Computed values

Compound	Case	Functional	Remark	Result
clean Mo(110) surface	reaction Mo(NMe2)4 → Mo(NMe2)3* + NMe2* (Mo(NMe2)4 = tetrakis(dimethylamido)molybdenum) at a full inhibitor layer of butanethiol (bound by BuSH → C4H9S* + ½ H2; 5.9 per nm²), 1.54 nm² surface unit cell	r2SCAN+rVV10	not checked against measurements; a surface atom is drawn up, over an unknown barrier; from a constrained structure, not a true saddle	apparent activation energy relative to the separated reactants 7.00 eV; activation barrier from the adsorbed state 7.45 eV; change in transition-state energy due to the inhibitor (inhibited − uninhibited, most favorable site on each) 11.27 eV
clean W(110) surface	reaction Mo(NtBu)2(NMe2)2 → Mo(NtBu)(NMe2)2* + NtBu* (Mo(NtBu)2(NMe2)2 = bis(tert-butylimido)bis(dimethylamido)molybdenum) at a full inhibitor layer of butanal (bound by butanal → C4H7O* + ½ H2; 4.0 per nm²), 1.48 nm² surface unit cell	r2SCAN+rVV10	not checked against measurements; from a constrained structure, not a true saddle; its electronic state is in doubt	apparent activation energy relative to the separated reactants 6.02 eV; activation barrier from the adsorbed state 6.75 eV; change in transition-state energy due to the inhibitor (inhibited − uninhibited, most favorable site on each) 11.20 eV
a-TiO2 with an OH site density of 4.1 sites/nm²	reaction O-[C3H9Si]* + Ti(NMe2)4 → O-Ti(NMe2)3* + [C3H9Si]NMe2 (Ti(NMe2)4 = tetrakis(dimethylamido)titanium) at a full inhibitor layer of (dimethylamino)trimethylsilane (bound by SiMe3(NMe2) + H* → SiC3H9* + C2H7N; 3.4 per nm²), less one molecule per cell,, 1.46 nm² surface unit cell	optB88-vdW//r2SCAN+rVV10	not checked against measurements; one patch of a glass that a learned potential made	apparent activation energy relative to the separated reactants 1.13 eV; activation barrier from the adsorbed state 2.21 eV; adsorbed-product state energy with respect to the isolated reactants -0.82 eV; reaction energy from the separated reactants to the separated products -0.41 eV
a-SiOₓ (x = 1.75, Si40O70 model)	reaction Si-O + NH3 → Si-NH2 + H-O of one molecule with one Si-O bond, local geometry of one site selected for a low transition state: Si–O 1.63 Å, Si–O–Si 140°, 4 O nearest neighbours at the attacked Si, 2 Si at the leaving O	PBE0-D3(BJ) on r2SCAN+rVV10 geometries	barely checked against measurements; the glass is a bond-switching model; probably about 0.2 eV too low, to judge by coupled cluster on molecules	TS energy (relative to the isolated molecule and bare glass) 0.44 eV; activation barrier ΔE‡ referenced to the molecule's most stable precursor state at the bond 1.04 eV
amorphous HfO2 with 6.7 OH per nm²	reaction O-H* + Hf(NMe2)4 → O-Hf(NMe2)3* + HNMe2 (Hf(NMe2)4 = tetrakis(dimethylamido)hafnium) at a full inhibitor layer of trimethoxy(propyl)silane (bound by Si(nPr)(OMe)3 + H* → SiC5H13O2* + CH4O; 2.5 per nm²), 1.19 nm² cell	ωB97M-V//r2SCAN+rVV10	not checked against measurements; an unconfirmed saddle; one patch of a glass that a learned potential made	apparent activation energy relative to the separated reactants 1.56 eV; activation barrier from the adsorbed state 2.34 eV; change in transition-state energy due to the inhibitor (inhibited − uninhibited, most favorable site on each) 3.68 eV
amorphous Al2O3	reaction Al-O + H2O → Al-OH + H-O of one molecule with one Al-O bond, at one 1.83 Å bond picked for a low transition state and for a low product, with the attacked Al bonded to 5 O, and the leaving O to 3 Al at angles of 118° and 148° to the bond	rev-vdW-DF2 on r2SCAN+rVV10 geometries	barely checked against measurements; a learned potential made the glass; other bonds change too; probably about 0.2 eV too low, to judge by coupled cluster on molecules; the search is unsure in glasses with a metal; includes a lasting rearrangement of the glass	TS energy (relative to the isolated molecule and bare glass) -0.78 eV
organosilicate glass (SiCOH) with one methyl group to three Si (modelled as Si30C10O55H30)	reaction Si-O + H2O → Si-OH + H-O of one molecule with one Si-O bond, at one 1.64 Å bond picked for a low transition state, with the attacked Si bonded to 3 O and 1 C, and the leaving O to 2 Si at an angle of 124° to the bond	r2SCAN on r2SCAN+rVV10 geometries	barely checked against measurements; the glass is a bond-switching model; probably about 0.2 eV too low, to judge by coupled cluster on molecules	TS energy (relative to the isolated molecule and bare glass) 0.75 eV; activation barrier ΔE‡ referenced to the molecule's most stable precursor state at the bond 1.10 eV
clean Cu(111) surface	reaction [C5HF6O2]* + Ru(EtCp)2 → EtCp* + [C5HF6O2]Ru(EtCp)* (Ru(EtCp)2 = bis(ethylcyclopentadienyl)ruthenium) at a full inhibitor layer of hexafluoroacetylacetone (enol) (bound by Hhfac → C5HO2F6* + ½ H2; 2.7 per nm²), 1.48 nm² surface unit cell	r2SCAN+rVV10	not checked against measurements; from a constrained structure, not a true saddle	apparent activation energy relative to the separated reactants 3.50 eV; activation barrier from the adsorbed state 4.20 eV
amorphous SiO2 with 4.1 OH per nm²	reaction O-H* + Ru(cymene)(chd) → O-Ru(cymene)(chd·H)* (Ru(cymene)(chd) = (1,3-cyclohexadiene)(p-cymene)ruthenium) at a full inhibitor layer of bis(dimethylamino)dimethylsilane (bound by SiMe2(NMe2)2 + H* → SiC4H12N* + C2H7N; 2.1 per nm²), less one molecule per cell,, 1.45 nm² cell	HSE06-D3(BJ)//r2SCAN+rVV10	not checked against measurements; one patch of a glass that a learned potential made; the reference layer relaxed to a lower form; the slab has a lower form	apparent activation energy relative to the separated reactants -0.16 eV; activation barrier from the adsorbed state 0.88 eV; change in transition-state energy due to the inhibitor (inhibited − uninhibited, most favorable site on each) 0.50 eV; adsorbed-product state energy with respect to the isolated reactants -0.26 eV
clean Ru(0001) surface	reaction [C6H6N]* + RuCpEt(CO)2 → [C6H6N]Ru(C5H5)Et(CO)* + CO (RuCpEt(CO)2 = dicarbonyl(cyclopentadienyl)(ethyl)ruthenium) at a full inhibitor layer of aniline (bound by aniline → C6H6N* + ½ H2; 1.9 per nm²), 1.57 nm² surface unit cell	rev-vdW-DF2//r2SCAN+rVV10	not checked against measurements	apparent activation energy relative to the separated reactants 0.80 eV; activation barrier from the adsorbed state 2.29 eV; adsorbed-product state energy with respect to the isolated reactants -1.34 eV; reaction energy from the separated reactants to the separated products 0.86 eV
organosilicate glass (SiCOH) with two methyl groups to three Si (modelled as Si27C18O45H54)	reaction Si-CH3 + HBr → Si-Br + CH4 of one molecule with one Si-CH3 bond, mean over 3 typical bonds	r2SCAN on r2SCAN+rVV10 geometries	barely checked against measurements; the glass is a bond-switching model; probably about 0.2 eV too low, to judge by coupled cluster on molecules; at some sites a higher saddle may lie on the way	TS energy (relative to the isolated molecule and bare glass) 1.74 eV; activation barrier ΔE‡ referenced to the molecule's most stable precursor state at the bond 1.87 eV
amorphous WO3 with 4.1 OH per nm² (a model of tungsten's native oxide)	reaction O-H* + MoO2Cl2 → O-MoO2Cl* + HCl at a full inhibitor layer of bis(dimethylamino)dimethylsilane (bound by SiMe2(NMe2)2 + 2 H* → SiC4H13N* + C2H7N; 2.0 per nm²), less one molecule per cell,, 1.46 nm² cell	optB88-vdW//r2SCAN+rVV10	not checked against measurements; from a constrained structure, not a true saddle; one patch of a glass that a learned potential made	apparent activation energy relative to the separated reactants -0.87 eV; activation barrier from the adsorbed state 0.49 eV; change in transition-state energy due to the inhibitor (inhibited − uninhibited, most favorable site on each) -0.59 eV
amorphous Si3N4 with 4.3 NH2 and 4.3 NH per nm²	reaction [C5H7O2]* + Hf(MeCp)2Me(OMe) → Me* + [C5H7O2]Hf(MeCp)2(OMe) (Hf(MeCp)2Me(OMe) = methoxo(methyl)bis(methylcyclopentadienyl)hafnium) at a full inhibitor layer of acetylacetone (enol) (bound by Hacac + NH2* → C5H7O2* + NH3; 3.4 per nm²), less one molecule per cell,, 1.16 nm² cell	HSE06-D3(BJ)//r2SCAN+rVV10	not checked against measurements; a higher saddle may lie on the way; an unconfirmed saddle; its edge-sharing tetrahedra may be unusually reactive; one patch of a glass that a learned potential made; the slab has a lower form	apparent activation energy relative to the separated reactants 2.69 eV; activation barrier from the adsorbed state 3.63 eV
a-C:H with 36 at.% H (modeled as C96H54)	reaction C=C + H2O → C(OH)-CH of one molecule with one C=C bond, averaged over 3 representative bonds	PBE0-D3(BJ) on r2SCAN+rVV10 geometries	barely checked against measurements; the glass is a bond-switching model; probably about 0.2 eV too low, to judge by coupled cluster on molecules	TS energy (relative to the isolated molecule and bare glass) 2.83 eV; activation barrier ΔE‡ referenced to the molecule's most stable precursor state at the bond 2.73 eV
hydroxylated (-111) surface of monoclinic ZrO2, with 4.5 bridging OH groups per nm²	reaction Hf(NO3)4 → Hf(NO3)3* + NO3*, 1.33 nm² surface unit cell	r2SCAN+rVV10	this method missed its lab check on barriers; a higher saddle may lie on the way	apparent activation energy relative to the separated reactants -2.87 eV
bare TiN(100) surface	reaction MoCl5 → MoCl4* + Cl* at a full inhibitor layer of bis(dimethylamino)dimethylsilane (bound by SiMe2(NMe2)2 → SiC4H12N* + C2H6N*; 1.1 per nm²), 1.78 nm² surface unit cell	rev-vdW-DF2//r2SCAN+rVV10	not checked against measurements; from a constrained structure, not a true saddle; other bonds change too	apparent activation energy relative to the separated reactants -3.79 eV; activation barrier from the adsorbed state -0.27 eV; change in transition-state energy due to the inhibitor (inhibited − uninhibited, most favorable site on each) 1.04 eV
native-oxide model for ruthenium consisting of a disordered RuO2 layer on Ru(0001) with 3.8 OH per square nanometre	reaction O-H* + SiMe2(NMe2)2 → O-SiMe2(NMe2)* + HNMe2 (SiMe2(NMe2)2 = bis(dimethylamino)dimethylsilane), 1.57 nm² surface unit cell	RPBE//r2SCAN+rVV10	r2SCAN+rVV10 missed its lab check on barriers; a higher saddle may lie on the way; its electronic state is in doubt; one patch of a glass that a learned potential made	apparent activation energy relative to the separated reactants 1.52 eV
hydrogenated amorphous silicon carbonitride (a-SiCN:H, 21 at.% H, Si46N32C26H28 cell)	reaction Si-C + NH3 → Si-NH2 + H-C of one molecule with one Si-C bond, r(Si–C) = 1.96 Å, one bond selected for low ETS, attacked Si CN = 1 (H) + 3 (C), leaving C CN = 4 (Si), θ(Si–C–Si) = 87°/99°/117° to this bond	r2SCAN on r2SCAN+rVV10 geometries	barely checked against measurements; the glass is a bond-switching model; other bonds change too; this glass's gap and easiest reactions may be those of defects; probably about 0.2 eV too low, to judge by coupled cluster on molecules; the highest of 2 saddles	TS energy (relative to the isolated molecule and bare glass) 0.55 eV; activation barrier ΔE‡ referenced to the molecule's most stable precursor state at the bond 0.62 eV
FSG (SiOF) with 7 at.% F (modeled as Si36F8O68)	reaction Si-O + HCl → Si-Cl + H-O of one molecule with one Si-O bond, lowest obtained in a survey of bonds of the same type	rev-vdW-DF2 on r2SCAN+rVV10 geometries	barely checked against measurements; the glass is a bond-switching model; probably about 0.2 eV too low, to judge by coupled cluster on molecules	TS energy (relative to the isolated molecule and bare glass) 0.83 eV
amorphous phase of Ga2O3	reaction Ga-O + H2O → Ga-OH + H-O of one molecule with one Ga-O bond, averaged over 3 representative bonds	r2SCAN on r2SCAN+rVV10 geometries	barely checked against measurements; a learned potential made the glass; probably about 0.2 eV too low, to judge by coupled cluster on molecules; the search is unsure in glasses with a metal; many such bonds gave no path; at some sites the attacked bond doesn't fully break	TS energy (relative to the isolated molecule and bare glass) 1.57 eV
amorphous phase of In2O3	reaction In-O + H2O → In-OH + H-O of one molecule with one In-O bond, for one 2.02 Å In–O bond chosen for its low-energy transition state, attacked In coordinated by 6 O, leaving O by 3 In, In–O–In angles 98° and 138° to that bond	PBE0-D3(BJ) on r2SCAN+rVV10 geometries	barely checked against measurements; a learned potential made the glass; other bonds change too; probably about 0.2 eV too low, to judge by coupled cluster on molecules; the search is unsure in glasses with a metal; the attacked bond doesn't fully break	TS energy (relative to the isolated molecule and bare glass) 0.13 eV; activation barrier ΔE‡ referenced to the molecule's most stable precursor state at the bond 0.54 eV
wurtzite CoO(0001) with 5.7 bridging OH per nm² (a model of cobalt's native oxide)	reaction O-H* + HfCl4 → O-HfCl3* + HCl at a full inhibitor layer of aniline (bound by aniline + OH* → C6H6N* + H2O; 3.6 per nm²), less one molecule per cell,, 1.40 nm² cell	rev-vdW-DF2//r2SCAN+rVV10	not checked against measurements; from a constrained structure, not a true saddle; the true top may be higher; this method nearly closes the oxide's gap	apparent activation energy relative to the separated reactants -1.57 eV; activation barrier from the adsorbed state 0.80 eV; change in transition-state energy due to the inhibitor (inhibited − uninhibited, most favorable site on each) 0.49 eV
a-SiBCN containing 8 at.% H (Si28B24N54C8H10 cell)	reaction Si-N + HF → Si-F + H-N of one molecule with one Si-N bond, for a single 1.8 Å bond selected for its low transition-state energy, attacked Si coordinated by 3 N and 1 C, leaving N by 3 Si at 100° and 107° to that bond	r2SCAN+rVV10	barely checked against measurements; the glass is a bond-switching model; this glass's gap and easiest reactions may be those of defects; probably about 0.2 eV too low, to judge by coupled cluster on molecules; the attacked bond doesn't fully break	TS energy (relative to the isolated molecule and bare glass) -0.34 eV; activation barrier ΔE‡ referenced to the molecule's most stable precursor state at the bond 0.57 eV